Compound; Space group; Case; Theory; Result; expt.
intermetallic ScTaNb2Mn2; Imm2; under biaxial strain of -3% in the (001) plane; GGA-PBE; density of states within about 0.2 eV of the Fermi level 0.698 states/eV per atom; -
manganese arsenide (MnAs); P63/mmc; starting from the P63/mmc structure; r²SCAN; "density of states within about 0.2 eV of the Fermi level 0.388 states/eV per atom; mean Fermi velocity 5.614 10⁵ m/s; spin polarisation near the Fermi level 5.10 %; largest spin moment on one atom 3.790 μB"; ordered moment 3.4 μB (NiAs type, for Mn)
copper tin antimonide (CuSn2Sb2); P-3m1; under 2 GPa pressure; GGA-PBE; density of states within about 0.2 eV of the Fermi level 0.505 states/eV per atom; -
tungsten vanadium silicide (WVSi2); Pmm2; under biaxial strain of +1.2% in the (010) plane; PBEsol+SOC; "density of states within about 0.2 eV of the Fermi level 0.613 states/eV per atom; mean Fermi velocity 3.307 10⁵ m/s"; -